DFT results

V₆CoAs (space group #200) by DFT-r2SCAN → nearest neighbours (V–V) 2.29 Å, nearest neighbours (V–Co) 2.60 Å, nearest neighbours (V–As) 2.63 Å
Sr₂RhAs₂ (space group #12) by r2SCAN+rVV10 → nearest neighbours (Rh–As) 2.41 Å, nearest neighbours (Sr–As) 3.06 Å
CaIr₂In₉ (space group #191) by DFT-r2SCAN → nearest neighbours (Ir–In) 2.58 Å, nearest neighbours (Ca–In) 3.78 Å
Ta3Mo (space group Pmma) by DFT-r2SCAN → nearest neighbours (Ta–Mo) 2.73 Å, nearest neighbours (Ta–Ta) 2.83 Å
La2Pd4In5 (space group Fmmm) by DFT-r2SCAN → nearest neighbours (Pd–In) 2.70 Å, nearest neighbours (La–Pd) 3.30 Å
CuRu₂O₆ (space group #150) by DFT-r2SCAN → nearest neighbours (Ru–O) 1.91 Å, nearest neighbours (Cu–O) 1.96 Å
Sr3Sc2In9 (space group Immm) by DFT-r2SCAN → nearest neighbours (In–In) 2.92 Å, nearest neighbours (Sc–In) 3.08 Å, nearest neighbours (Sr–In) 3.47 Å
Ba₄Ir₂CuZn (space group #187) by r2SCAN+rVV10 → nearest neighbours (Ir–Cu) 2.53 Å, nearest neighbours (Ir–Zn) 2.53 Å, nearest neighbours (Ba–Ir) 3.23 Å
La2Cr2C3 (space group C2/m) by DFT-r2SCAN → nearest neighbours (Cr–C) 1.87 Å, nearest neighbours (La–C) 2.61 Å
HfTiNi₄Al₂ (space group #123) by DFT-r2SCAN → nearest neighbours (Ni–Al) 2.53 Å, nearest neighbours (Ti–Ni) 2.53 Å, nearest neighbours (Hf–Ni) 2.63 Å
AuInSe₂ (space group #5) by r2SCAN+rVV10 → nearest neighbours (Au–Se) 2.42 Å, nearest neighbours (In–Se) 2.59 Å
Ca₂AgZn₂P₃ (space group #194) by DFT-r2SCAN → nearest neighbours (Ag–P) 2.40 Å, nearest neighbours (Zn–P) 2.48 Å, nearest neighbours (Ca–P) 2.97 Å
Cu₃MgCr₄O₁₂ (space group #204) by r2SCAN+U → nearest neighbours (Cu–O) 1.87 Å, nearest neighbours (Cr–O) 1.93 Å, nearest neighbours (Mg–O) 2.53 Å
CsRbRuF₆ (space group #149) by DFT-r2SCAN → nearest neighbours (Ru–F) 1.93 Å, nearest neighbours (Rb–F) 2.75 Å, nearest neighbours (Cs–F) 3.04 Å
MnAu₆Zn₈ (space group #148) by DFT-r2SCAN → nearest neighbours (Au–Zn) 2.55 Å, nearest neighbours (Mn–Au) 2.70 Å
Ru₃B (space group #63) by DFT-r2SCAN → nearest neighbours (Ru–B) 2.16 Å
KCaNdCl6 (space group P-31c) by r2SCAN+rVV10 → nearest neighbours (Ca–Cl) 2.73 Å, nearest neighbours (Nd–Cl) 2.74 Å, nearest neighbours (K–Cl) 3.11 Å
Pa₂NiBi₄ (space group #115) by r2SCAN+rVV10 → nearest neighbours (Ni–Bi) 2.63 Å, nearest neighbours (Pa–Ni) 3.02 Å, nearest neighbours (Bi–Bi) 3.18 Å
ZnB₂S₄O₁₆ (space group #14) by DFT-r2SCAN → nearest neighbours (S–O) 1.42 Å, nearest neighbours (B–O) 1.45 Å, nearest neighbours (Zn–O) 2.01 Å
NiRuGe2 (space group Pmc21) by DFT-r2SCAN → nearest neighbours (Ni–Ge) 2.36 Å, nearest neighbours (Ru–Ge) 2.43 Å
TiMnRhAl (space group #119) by DFT-r2SCAN → nearest neighbours (Mn–Al) 2.65 Å, nearest neighbours (Ti–Mn) 2.65 Å, nearest neighbours (Ti–Rh) 2.65 Å
Sr₂OsO₅(OH) (space group #1) by DFT-r2SCAN → nearest neighbours (O–H) 0.97 Å, nearest neighbours (Os–O) 1.79 Å, nearest neighbours (Sr–O) 2.45 Å
Ca4Au5Ge3 (space group Cm) by DFT-r2SCAN → nearest neighbours (Au–Ge) 2.57 Å, nearest neighbours (Au–Au) 2.76 Å, nearest neighbours (Ca–Au) 3.02 Å
RbLiNp2Se4 (space group Cmcm) by r2SCAN+rVV10 → nearest neighbours (Li–Se) 2.49 Å, nearest neighbours (Np–Se) 2.92 Å, nearest neighbours (Rb–Se) 3.39 Å